DFT results

* Sr₂Ir₂CuSi₃ (010) surface (Amm2), film thickness 10.5 Å: BEEF-vdW work function φ 3.84 eV
* NiSeS₅F₂ (P1): rev-vdW-DF2 density 3.226 g cm⁻³, average nearest-neighbor distance 2.008 Å, b 6.907 Å, c 6.938 Å, mean interatomic distance between sulfur and its 2 nearest neighbouring atoms 2.128 Å, mean interatomic distance between selenium and its 2 nearest neighbouring atoms 2.255 Å
* Ni₂BiSbAs₂ (P2₁): r²SCAN mean atomic volume 18.7 A^3/atom
* Ru₂Co₃Ni₂ (11-20) surface (R3m), film thickness 6.4 Å: BEEF-vdW (remark: doubtful: it includes the strain energy of another functional's geometry) surface formation energy 2.32 J m⁻²